DFT results

Bi$_2$Ir$_2$TiZr [Pm]; HSE06; computed band gap 1.10 eV
InNi$_3$Sn$_5$ [P6/mmm]; r²SCAN; λ at the reflectance dip 440 nm; minimum reflectance of the dip 57 %